Calculated properties

RPBE ΔSCF on r²SCAN+rVV10 geometries gives a surface Ti atom (bonded to 5 N, and to O of the adsorbate; 0.5 Å above the adsorbate-free surface's top heavy atom) beside adsorbed atomic O on bare TiN(100) (coverage 0.86 per nm²) (remark: its lab check passed, but had no case like this; a bond of the surface opens) a Ti 2p3/2 binding energy shift relative to the substrate peak of 0.27 eV.